At the r²SCAN+U level, FeO₂₄P₆Sb₃ (R3, #146) shows a d ln μ/d ln V of the magnetic moment μ of 0.01 and a bulk modulus (K) of 67.7 GPa.